Simulation summary

PBEsol ΔSCF on r2SCAN+rVV10 geometries predicts that a surface Hf atom (bonded to H and 6 O; 1.3 Å below the adsorbate-free surface's top heavy atom) beside reacted SiH3(NiPr2) (split into C6H16NSi (on O) and H (on Hf)) on clean m-HfO2(-111) (surface concentration Γ = 0.76 nm⁻²) (remark: its lab check passed, but had no case like this; its calibration, in a metal, may not carry over; other products may be lower; less sure for a transition metal in a compound) has a Hf 4f7/2 binding energy (referenced to the vacuum level of the adsorbate-free surface, calibrated to one measured line) of 20.99 eV.